First-principles data

PBEsol predicts that anti-ThCr2Si2-type La2BiO2 (shear strain of +1.12% between the [001] and [100] directions) has a mean density of states in a window of roughly ±0.2 eV centred on EF of 0.157 states/eV per atom, an energy difference ΔE with respect to the unstrained lattice of 0.226 meV/atom and a shear component of the stress tensor of 0.282 GPa.